According to PBEsol, the (0 1 0) facet of BeCd4Se2Te3 (Cm) (8.7 Å film) has an E_vac − E_VBM of 5.5 eV.

According to LDA, the (110) surface of zinc-blende SiGe (F-43m) (17.6 Å film, hydrogen-capped) has an E_vac − E_VBM of 4.5 eV.

According to HSE06, an isolated sheet of BiSbSeTe2 (C2/m) (1 layer) has an E_vac − E_VBM of 5.4 eV.

According to HSE06, an isolated sheet of Sc2PCl2I has an E_vac − E_VBM of 5.0 eV.

According to PBE+D3(BJ), the (100) surface of GeSiN2O (P21) (9.6 Å film) has an E_vac − E_VBM of 6.8 eV.

According to r2SCAN, the (010) surface of ZrTiO4 (P21212) (5.1 Å film) has an E_vac − E_VBM of 7.0 eV.

According to PBEsol, the (100) surface of Al5P3Sb2 (I-4m2) (4.1 Å film) has an E_vac − E_VBM of 5.0 eV.

According to SCAN, the (11-20) facet of rhombohedral germanium telluride (10.4 Å film) has an E_vac − E_VBM of 4.8 eV.

At the MS2 level, the (10-10) facet of 2H-aluminum phosphide (10.1 Å film) shows an E_vac − E_VBM of 6.0 eV.

At the PBEsol level, the (0 1 0) facet of MgZn3O4 (Cm) (4.9 Å film) shows an E_vac − E_VBM of 5.8 eV.

At the HSEsol level, the (1 0 0) facet of In3GaTe4 (I-42m) (12.4 Å film) shows an E_vac − E_VBM of 5.4 eV.

At the PBEsol level, the (11-20) facet of InAlNSb (P3m1) (3.9 Å film) shows an E_vac − E_VBM of 5.1 eV.